Calculated properties

| crystal | case | theory | remark | result |
|---|---|---|---|---|
| non-crystalline SiC hydrogenated to 42 at.% H (cell formula Si40C44H60) | reaction Si-C + NH3 → Si-NH2 + H-C of one molecule with one Si-C bond, at a representative 1.91 Å Si–C bond, with the attacked Si coordinated by 4 C, and the leaving C by 1 H and 3 Si at 107°, 111° and 115° to that bond | r2SCAN on r2SCAN+rVV10 geometries | the same calculation in r2SCAN+rVV10 missed its lab check on reaction energies; the glass is a bond-switching model; other bonds change too | reaction energy (from the free gas and the empty glass, negative if favourable) 2.73 eV |
| gas-phase dissociative ionization e⁻ + MoCl3(NCMe)2 → MoCl3(NCMe)⁺ + MeCN + 2 e⁻ | NCMe: acetonitrile | ωB97M-V//ωB97X-D3(BJ) | not checked against measurements | thermochemical threshold energy at 0 K 8.11 eV |